Within r2SCAN+rVV10, Ca-doped wurtzite ZnO with Ca on 8.33% of cation sites ((0001) film, +2% epitaxial strain, one Zn₄₄Ca₄O₄₈ SQS supercell) is found to have a mean Bader net atomic charge on zinc of 1.28 e, a mean Bader net atomic charge on calcium of 1.54 e and a mean Bader net atomic charge on oxygen of -1.30 e.
Within r2SCAN-D4//ωB97X-D3(BJ), the gas-phase ion-pair formation e⁻ + HfCpF3 → HfF3⁺ + Cp⁻ + e⁻ (remark: not checked against measurements) is found to have a minimum energy thermochemically required for the reaction at 0 K of 10.55 eV.
Within r2SCAN+rVV10//rev-vdW-DF2, NiAl(110) slab with Al/Ni termination carrying adsorbed Al(CH₃CH(CH₂)CH₃) (remark: the same calculation in rev-vdW-DF2 missed its lab check) is found to have a formation energy, ΔE_form, using solid Al, CH₄ gas and H₂ gas as references of 1.67 eV.
An ordered monolayer of the carboxylic acid C3H6O2 (R-COOH → RCOO* + H*, R = ethyl, H* on a surface anion) on clean (-111) surface of monoclinic ZrO₂ (grafting density 2.25 molecules/nm², 1 per simulation cell) was studied in optB88-vdW on rev-vdW-DF2 geometries (remark: this kind of calculation missed its lab check; such changes were mostly too negative), where its work function change upon coating (vacuum level shift, no band bending) equals -1.47 eV.
Within r2SCAN+rVV10, the reaction Al(TMEDA)* + 3 F* → Al vacancy + AlF3(TMEDA)(g) (TMEDA = tetramethylethylenediamine) at a top Al atom (originally bonded to 5 F) on 5-coordinate surface site on α-AlF₃(01-12) (surface area of 1.92 nm² per cell) (remark: not checked against measurements) is found to have an energy cost of releasing the etch product from the surface into the gas phase of 6.26 eV.
An O atom (neighbours Zn at 1.93 Å (which has 4 O), Zn at 1.98 Å (5 O), Ga at 2.07 Å (6 O), In at 2.11 Å (6 O)) in non-crystalline InGaZnO₄ formed by cooling at 270 kelvin per picosecond (no defects, quench #1, broadening = 1 eV, energy calibrated to expt. ZnO peak) was studied in r2SCAN with half a core hole (remark: such values missed their lab check; a learned potential made the glass), where its oxygen K-edge photoabsorption onset (defined by σ reaching 0.25 Mb) equals 532.26 eV, its E_centroid (O K-edge XAS, 528–548 eV) equals 538.82 eV, its position of the 1st of 3 absorption peaks at the O K edge equals 534.7 eV, its energy position of oxygen K-edge XANES peak 2 of 3 equals 539.1 eV and its energy of the 3rd of 3 peaks in the O K-edge XAS spectrum equals 541.3 eV.
A germanium vacancy (V(Ge)) in rutile germanium dioxide (space group P4₂/mnm) (charge state -1, total spin 1/2, point group approx. Cs) was studied in DD-PBE0 on HSE06 geometries (remark: the state is in doubt), where its combined contribution of all germanium atoms to the net spin magnetisation equals 0.00 electrons and its combined contribution of all oxygen atoms to the net spin magnetisation equals 1.00 electrons.
Within r2SCAN+rVV10, gallium-doped zinc blende AlN, 83.3 at.% on the cation sublattice (cell and ions relaxed to zero stress, single Ga₄₀Al₈N₄₈ SQS cell) (remark: not checked against measurements) is found to have an E − Ewz of 16.2 meV per formula unit.
Within r2SCAN+rVV10, a C atom (bonded to O and 2 C, and to Ir of the surface; C-O 1.40 Å, C-C 1.44 to 1.52 Å, C-surface Ir 2.12 Å) of intact adsorbed hexafluoroacetylacetone (enol) on Ir(111) (clean surface) (surface concentration Γ = 0.98 nm⁻²) is found to have a perpendicular height above the outermost heavy atom of the adsorbate-free substrate of 2.2 angstrom.
Within LAK + Boltzmann transport with a constant mean free path, ZrAs2 (space group Pnma) (r2SCAN structure, axes b < a < c) (remark: the same calculation in r2SCAN missed its lab check; the mean Hall coefficient's sign depends on the scattering that is assumed; so anisotropic that a polycrystal's value can lie far from the mean) is found to have a normal Hall coefficient at 295 K (low field along a, negative for n-type conduction) of 37.3 ×10⁻¹⁰ m³/C, a low-field Hall coefficient R0 for H ∥ b at T = 295 K of -63.6 ×10⁻¹⁰ m³/C, an ordinary weak-field Hall coefficient at 295 K with the field along the c axis (negative for electron-like carriers) of -19.0 ×10⁻¹⁰ m³/C and an orientationally averaged weak-field ordinary Hall coefficient at 295 K of -15.1 ×10⁻¹⁰ m³/C.
the aqueous cleavage of the Zr-O bond of Zr(OH)3-OZr(OH)3 (a cluster model of ZrO2) by OH⁻ (3 further explicit waters, etchant at 1 mol/L, hydrolysis) was studied in ωB97M-V/SMD//B3LYP-D4 (remark: this method missed its lab check; the change with temperature is unreliable; the metal has fewer neighbors than in many solids, so may react far more easily than its film; the metal may hold too few waters; ωB97M-V's barriers on metals are below measured ones; forms with a further bridge, which can be much lower, were left out), where its Gibbs free energy barrier at 80 °C (largest rise from the reactants or any preceding minimum) equals 50.9 kJ mol⁻¹ and its log10 of the per-bond transition state theory rate in s⁻¹ at 80 °C in 1 M etchant equals 5.3.
The reaction N-H* + AlEt3 → N-AlEt2* + C2H6 (first ligand exchange) on β-Si3N4(0001) with 6.0 NH2 and 6.0 NH per nm² (1.50 nm² cell) was studied in HSE06-D3(BJ)//r2SCAN+rVV10 (remark: r2SCAN+rVV10 missed its lab check on barriers), where its activation energy from the adsorbed state equals 1.20 eV, its apparent activation energy (TS relative to the separated reactants) equals -0.52 eV and its barrier for the back reaction of the adsorbed products equals 1.26 eV.
Within harmonic transition-state theory on RPBE//rev-vdW-DF2, the surface reaction Al(CH₃)₂BrCl* + TiBr₃* ⟶ Ti(CH₃)Br₃* + Al(CH₃)BrCl* on the Al-terminated Al₃Ti(110) slab (remark: the program warned about an electronic state; the saddle is only one stage's, and another may be higher; DFT didn't follow the whole path) is found to have a log10 of the forward rate coefficient in s⁻¹ per surface site at 200 °C, for unit coverages of the reactants of -0.4, a log10 of the forward rate coefficient in s⁻¹ per surface site at 300 °C, for unit coverages of the reactants of 1.7 and a log10 of the forward rate coefficient in s⁻¹ per surface site at 400 °C, for unit coverages of the reactants of 3.2.
Within ωB97M(2) with measured sublimation enthalpies and rev-vdW-DF2's formation energy of the solid, the reaction Ru(Me-amd)2(CO)2(g) + SiCl4(g) → RuSi(s) + 2 CH3NCCH2(g) + 1/4 C2H4(g) + 3/2 HCN(g) + 2 CO(g) + 4 HCl(g) + 1/2 NH3(g) (Me-amd: N,N'-dimethylacetamidinate) (remark: the same calculation in ωB97M-V missed its lab check) is found to have an enthalpy of reaction at 298 K of 8.48 eV.
A surface Mo atom (bonded to O and 10 Mo, and to In of the adsorbate; 1.1 Å below the adsorbate-free surface's top heavy atom) beside reacted InMe3 (split into CH3In (on Mo) and 2 × CH3 (on Mo)) on O(2×1)/Mo(110) with threefold-hollow adsorption at θ_O = 0.5 (surface concentration Γ = 0.89 nm⁻²) was studied in r2SCAN on r2SCAN+rVV10 geometries (remark: other products may be lower), where its ground-state QTAIM charge of Mo equals 0.40 e and its q_Bader(Mo) with the core hole (hole charge included) equals -0.04 e.
Nitrogen at the oxygen position complexed with nitrogen at the oxygen position (N(O)–N(O)) in monoclinic gallium oxide (charge +1, spin 1/2, on the O site with 3 Ga at a mean 1.87 Å and the O site with 3 Ga at a mean 1.87 Å, about C2h symmetry, nucleus: O with 4 Ga at 1.87 to 2.08 Å, 2.7 Å from the atom with the most spin, mean of 4 alike) was studied in r2SCAN on HSE06 geometries (remark: this charge is never the stable one; in a test radical the isotropic part was over 25% off the all-electron value), where its ¹⁷O Fermi contact term equals 0.26 MHz and its ¹⁷O anisotropic hfi parameter (A∥ − a)/2 equals -4.12 MHz.